Simulation summary

Crystal, System, Method, Remark, Result
the reaction CHCHCCHO* → CHCHCCO* + H* on Cu(111), -, r2SCAN+rVV10//rev-vdW-DF2, not checked against measurements, ΔE_rxn (species adsorbed separately) 0.37 eV
monoclinic gallium sesquioxide, "O-site N paired with a H interstitial defect (N(O)–H(i)), charge-state-specific ground-state geometry", DFT-HSE06, the pair may not be bound; a charge isn't stable at this strain; not checked against measurements, "defect level E(+2/0) − E_v, (001) biaxial strain of -2% 0.965 eV"
the gas-phase dissociative electron attachment e⁻ + Rh(iPr-amd)(CO)2 → Rh(CO)2⁻ + iPr-amd, "iPr-amd: N,N'-diisopropylacetamidinato", B2GP-PLYP-D3(BJ)//ωB97X-D3(BJ), not checked against measurements, 0 K thermochemical threshold energy 1.80 eV
free pair of neutral hydrogen and copper atoms, "lowest electronic state found, relative to the separated-atom limit", scalar-relativistic r2SCAN, not checked against measurements, interaction energy ΔE_int at 1.2 Å -2.299 eV